| formula | symmetry | system | method | remark | calculated lowest direct band-gap energy E_dir [eV] | observed |
|---|---|---|---|---|---|---|
| Cs2Tl2I3Cl3 | R3m | (0001) plane strained biaxially by +1% | PBE | - | 1.067 | - |
| Al4P3As | Cm | - | PBE0@PBE | - | 3.088 | - |
| ZnSnTe2 | P-6m2 | - | HSE06@PBE | doubtful | 0.868 | - |
| 1T-SnSe2 | - | uniaxial strain ε = +1.5% along [11-20] | HSE06@PBE | - | 1.296 | unstrained SnSe2 (CdI2 type (C6), P-3m1): smallest direct gap = 1.62 eV (direct transition, optical absorption) |
| Ga3P2As | Imm2 | uniaxial strain ε = +2.4% along [001] | PBE | - | 0.895 | - |
| InAlSb2 | P-4m2 | 8 GPa | GW (G₀W₀@LDA) | - | 1.514 | - |
| vacancy-ordered double perovskite Rb2SnBr6 | Fm-3m | - | PBE0@PBE | - | 2.979 | - |
| arsenopyrite FeAsS | - | - | PW91 | - | 0.932 | band gap = 0.78 eV |